DFT results

tetragonal Au6NiBi (P4/mmm) by PET-OMat-S (machine-learned potential) → lowest optical phonon at the zone centre (negative if imaginary) 13.85 cm⁻¹